Computed values

ordered Co2Si0.75Ge0.25 (Pm) ([010] axis strained uniaxially by -3%) was studied in PBEsol, where its longest center-to-vertex distance in the Ge coordination polyhedron equals 2.572 Å and its average Poisson strain equals 1.052 %.

CuPtInPb (F-43m) was studied in SCAN, where its DOS within ~0.2 eV of E_F equals 0.545 states/eV per atom and its ⟨v_F⟩ equals 7.366 10⁵ m/s.